Q: What does PBEsol0 give for Zn3PbHg2S6 (P1)?
A: The calculated minimum direct band gap is 2.843 eV.

Task: estimate the CAM-B3LYP result for trigonal Al2 Ga6 S3 Se5 (P3m1) (at 3 GPa).
Answer: calculated minimum direct band gap 4.979 eV